Calculated properties

| formula | system | method | remark | result |
|---|---|---|---|---|
| Si dangling bond with two N and one O back bonds near the Si(001)/Si<sub>4</sub>O<sub>5</sub>N<sub>2</sub> interface | 4.1 Å into the amorphous Si4O5N2 from interface 1, total charge 0, reaction: Si-Cl + H2O → Si-OH + HCl | HSE | one path at one site in one model; an end point may not be fully relaxed; not checked against measurements | energy of the transition state relative to the neutral passivated site alone and H2O in the gas 0.75 eV; energy of the final state relative to the neutral passivated site alone and H2O in the gas -0.02 eV |
| silicon dangling bond back-bonded to one oxygen and two germanium atoms near the interface of HfO<sub>2</sub>/SiO<sub>2</sub> on Si<sub>0.75</sub>Ge<sub>0.25</sub>(001) biaxially strained to match silicon | 0.4 Å into the Si0.75Ge0.25 from interface 4, the lower (001) face of Si0.75Ge0.25 against SiO2, total charge 0, reaction: among the atoms of Si-Cl + H2O, a step that breaks Si-Cl and forms Si-O, Hf-Cl and Cl-H | r²SCAN | one path at one site in one model; a more direct path may be much lower; not checked against measurements | energy of the transition state relative to the neutral passivated site alone and H2O in the gas 0.54 eV |
| a Si dangling bond (backed by three O) near the interface of SiO2 on Si0.75Ge0.25(001) strained to Si | 3.6 Å into the amorphous SiO2 from interface 2, total charge 0, reaction: Si-Cl + H2O → Si-OH + HCl | HSE | one path at one site in one model; not checked against measurements | energy of the transition state relative to the neutral passivated site alone and H2O in the gas 1.21 eV; energy of the final state relative to the neutral passivated site alone and H2O in the gas -0.13 eV |